DFT results

CeS (Fm3̄m, #225), (1 1 0) surface plane, 10.1 Å thin film by SevenNet-0 (machine-learned potential) -> γ_surf 1.03 J/m2
FeNi₂Pt (Pmmm, #47), (1 1 0) surface plane, 6.3 Å thin film by r2SCAN (remark: doubtful: it includes the strain energy of another functional's geometry) -> γ_surf 1.87 J/m2
Ta4NbC5 (C2/m), (100) surface, 13.7 Å film by PBE -> γ_surf 3.27 J/m2
AsNb (I4₁md, #109), (1 0 0) surface plane, 6.9 Å thin film by r2SCAN (remark: doubtful: it includes the strain energy of another functional's geometry) -> γ_surf 2.34 J/m2